First-principles data

SiTeS (C2) by HSE06+D3(BJ) (remark: doubtful: the cell and its end members may not have kept one structure) => energy of mixing from SiS2 and SiTe2 in the Ibam structure 39.80 meV/atom